First-principles data

Ti4GaC2Se (P-6m2), (11-20) surface plane, film thickness 6.3 Å
functional: r²SCAN+D3(BJ)-ATM
surface energy γ: 2.38 J m-2

Mg2PdSn2 (I41/amd), (001) surface, 19.6 Å film
functional: r2SCAN
surface energy γ: 0.75 J m-2